First-principles data

crystal & space group & case & method & remark & result \\
\hline
beta-Ga2O3 & C2/m & Ca on Ga's site next to a vacancy of O, on the Ga site with 4 O neighbours at a mean 1.84 Å and the O site with 3 Ga neighbours at a mean 1.91 Å, net spin 1 μB at charge +2 and 0 μB at charge +1, in a metastable form at charge +1 & HISS & such barriers missed their lab check, and real ones can be far lower & classical electron capture barrier at charge +2 from the configuration coordinate diagram 1.18 eV; Marcus-theory energy barrier to electron capture, initial charge +2 1.30 eV \\
4H-SiC & P63mc & Si on C's site next to interstitial F, on the quasi-cubic site of C, net spin 1 μB at charge +2 and 0 μB at charge +1, in a metastable form at charge +2 & HISS & one charge is never the lowest (negative U); one vibration describes it poorly; such barriers missed their lab check, and real ones can be far lower & classical hole trapping barrier from configuration-coordinate potential energy curves, defect charge +1 before capture 0.08 eV; Marcus activation energy for hole capture by the defect in charge state +1 0.03 eV \\
HZO & Pc & nearest-neighbor W$_\text{Hf}$–H$_\text{i}$ pair, net spin 1 μB at charge -2 and 0 μB at charge -3, in a metastable form at charge -3 & hybrid DFT (HSE06) & such barriers missed their lab check, and real ones can be far lower & classical electron capture barrier at charge -2 from the configuration coordinate diagram 0.06 eV; Marcus-theory energy barrier to electron capture, initial charge -2 0.06 eV \\
cubic indium phosphide & F-43m & Os$_\text{In}$, net spin 0 μB at charge +1 and 1 μB at charge 0 & HISS & from an extrapolated curve; such barriers missed their lab check, and real ones can be far lower & classical electron capture barrier at charge +1 from the configuration coordinate diagram 0.21 eV \\
rutile germanium dioxide & P4$_{2}$/mnm & W$_\text{Ge}$, net spin 1 μB at charge +1 and 2 μB at charge 0 & hybrid DFT (HSE06) & such barriers missed their lab check, and real ones can be far lower & classical electron capture barrier at charge +1 from the configuration coordinate diagram 0.06 eV; Marcus-theory energy barrier to electron capture, initial charge +1 0.06 eV; classical hole trapping barrier from configuration-coordinate potential energy curves, defect charge 0 before capture 1.88 eV; Marcus activation energy for hole capture by the defect in charge state 0 1.90 eV \\
bixbyite indium oxide & Ia-3 & F$_\text{i}$, net spin 1 μB at charge 0 and 0 μB at charge -1 & DD-r2SCAN & one vibration describes it poorly; such barriers missed their lab check, and real ones can be far lower & classical electron capture barrier at charge 0 from the configuration coordinate diagram 0.01 eV \\
diamond cubic Si & Fd-3m & Sn on Si's site next to interstitial N, net spin 1 μB at charge 0 and 0 μB at charge -1, in a metastable form at charge 0 & hybrid DFT (HSE06) & such barriers missed their lab check, and real ones can be far lower & classical electron capture barrier at charge 0 from the configuration coordinate diagram 0.01 eV; Marcus-theory energy barrier to electron capture, initial charge 0 0.01 eV; Marcus activation energy for hole capture by the defect in charge state -1 0.77 eV \\
HfO2 & Pca21 & N on O's site, on the O site with 3 Hf neighbours at a mean 2.10 Å, net spin 1 μB at charge 0 and 0 μB at charge -1, in a metastable form at charge -1 & hybrid DFT (HSE06) & such barriers missed their lab check, and real ones can be far lower & classical electron capture barrier at charge 0 from the configuration coordinate diagram 1.46 eV; Marcus-theory energy barrier to electron capture, initial charge 0 1.34 eV; Marcus activation energy for hole capture by the defect in charge state -1 0.26 eV \\